r²SCAN run on Tl2CuAgS4 (I-42m, No. 121), +3.6% biaxial strain in the (001) plane (remark: without LO-TO splitting) finished: highest-frequency Γ mode without LO–TO splitting = 280 cm^-1
GGA-PBEsol run on AuAsTe4 (C2/m), at 4.5 GPa (remark: without LO-TO splitting) finished: highest-frequency Γ mode without LO–TO splitting = 174 cm^-1
EAM (force field) run on PdNiPt8 (P4/m, No. 83), +1.6% biaxial strain in the (001) plane, other dimensions held (remark: without LO-TO splitting) finished: highest-frequency Γ mode without LO–TO splitting = 181 cm^-1
HSE run on NbSnPb2O6 (R3m, No. 160) (remark: without LO-TO splitting) finished: highest-frequency Γ mode without LO–TO splitting = 652 cm^-1
r²SCAN run on Zn3AgMg2 (R-3m, No. 166) (remark: without LO-TO splitting) finished: highest-frequency Γ mode without LO–TO splitting = 275 cm^-1
r²SCAN run on Cd5MgS2Te4 (P3m1, No. 156), at 3 GPa (remark: without LO-TO splitting) finished: highest-frequency Γ mode without LO–TO splitting = 389 cm^-1
r2SCAN+D3(BJ) run on W3MoS2Se6 (P3m1), +1.5% biaxial strain in the (0001) plane (remark: without LO-TO splitting) finished: highest-frequency Γ mode without LO–TO splitting = 417 cm^-1
SevenNet-l3i5 (machine-learned potential) run on Ti2Nb2TaN5 (P3m1, No. 156) (remark: without LO-TO splitting) finished: highest-frequency Γ mode without LO–TO splitting = 675 cm^-1